{"compound": "InSb(110) surface", "system": "18.2 Å thick", "method": "HSEsol", "ionization energy [eV]": 4.93, "measured": "ionisation energy = 4.77 eV (single crystal, (110) face, 300 K, p-type, 5e14 cm-3, photoelectric emission)"}
{"compound": "orthorhombic Ta2O5(010) surface", "space_group": "No. 65", "system": "13.0 Å thick", "method": "HSE06@PBE", "ionization energy [eV]": 6.82}
{"compound": "monoclinic BiSbS3", "space_group": "No. 8", "system": "isolated sheet, 1 layer thick", "method": "r2SCAN", "remark": "doubtful", "ionization energy [eV]": 6.47}
{"compound": "rock-salt RbCl", "space_group": "Fm-3m", "system": "(001) surface, 13.4 Å film", "method": "r2SCAN", "ionization energy [eV]": 6.31}
{"compound": "tetragonal HfO2(100) surface", "space_group": "No. 137", "system": "5.4 Å thick", "method": "PBE", "ionization energy [eV]": 4.81}
{"compound": "InGaS2", "space_group": "R3m", "system": "sheet, 3 layers", "method": "PBE+D3(BJ)", "remark": "doubtful", "ionization energy [eV]": 6.26}
{"compound": "wurtzite MgTe(11-20) surface", "system": "11.4 Å thick", "method": "HSE06", "ionization energy [eV]": 6.43}
{"compound": "trigonal ordered InP0.5Sb0.5(11-20) surface", "space_group": "No. 156", "system": "4.4 Å thick", "method": "revPBE+D3(BJ)", "ionization energy [eV]": 5.02}